Calculated properties

At the DFT (r2SCAN) level, magnesium and tin co-doped zinc blende GaN, 16.7 at.% Mg and 16.7 at.% Sn on the cation sublattice (unstressed, disorder represented by a single Ga32Mg8Sn8N48 quasirandom cell) (remark: not checked against measurements) shows an a lattice parameter of 4.604 Å.

According to DFT-LDA, GdScO3 in its perovskite form ((111) film at 0% biaxial strain, space group Pnma, pseudocubic axes a ≤ b ≤ c) (remark: not checked against measurements; functionals give different space groups) has a unit cell parameter a of 3.867 Å, a cell length b of 3.942 Å, a lattice constant c of 3.942 Å, a V per formula unit of 60.09 Å³, an average bond angle at the anions bridging octahedra of 141.3 degrees and a largest departure of a unit-cell angle from 90° of 1.1 degrees.

According to DFT (PBEsol), (Zn, Ge)-codoped AlN in the rocksalt structure (8.33% and 8.33% of cation sites, respectively) (unstressed, disorder represented by a single Al40Zn4Ge4N48 quasirandom cell) (remark: not checked against measurements) has an a lattice parameter of 4.080 Å.

According to DFT-LDA, anatase TiO2 with 1 La for Ti and 1 Sb for Ti in 16 formula units (lowest arrangement found, stress-free, space group Pm, the ideal anatase cell's axes a ≤ b) (remark: not checked against measurements; functionals give different space groups) has a unit cell parameter a of 3.750 Å, a cell length b of 3.770 Å, a lattice constant c of 9.913 Å, a V per formula unit of 35.03 Å³ and a largest departure of a unit-cell angle from 90° of 0.4 degrees.

According to DFT (PBEsol), planar-constrained hexagonal h-GaN with 33.3% of the cations replaced by Gd (ε_xx = ε_yy = 0% referred to the wurtzite phase's (0001) plane, one SQS realization, Ga32Gd16N48) (remark: not checked against measurements) has an a lattice parameter of 3.405 Å and a c of 5.296 Å.

According to DFT (PBEsol), perovskite SrTiO3 with 3 Nd for Sr and 3 Al for Ti in 8 formula units (one quasi-random cell, stress-free, space group P1, pseudocubic axes a ≤ b ≤ c) (remark: not checked against measurements) has a unit cell parameter a of 3.819 Å, a cell length b of 3.827 Å, a lattice constant c of 3.857 Å, a V per formula unit of 56.37 Å³, an average bond angle at the anions bridging octahedra of 166.3 degrees and a largest departure of a unit-cell angle from 90° of 0.2 degrees.

At the r²SCAN+rVV10 level, rutile TiO2 with 2 Y for Ti and 1 O vacancy in 8 formula units (lowest arrangement found, (101) film clamped to the lattice of RuO2, space group P1, the ideal rutile cell's axes) (remark: not checked against measurements; the rutile cell is partly reconstructed; the film keeps a shear from its dopants' order) shows a unit cell parameter a of 4.644 Å, a cell length b of 4.474 Å and a lattice constant c of 3.220 Å.

According to DFT (r2SCAN), planar-constrained hexagonal h-ZnO with 4.17% of the cations replaced by Co (unstressed, disorder represented by a single Zn46Co2O48 quasirandom cell) (remark: not checked against measurements) has an a lattice parameter of 3.419 Å and a c of 4.468 Å.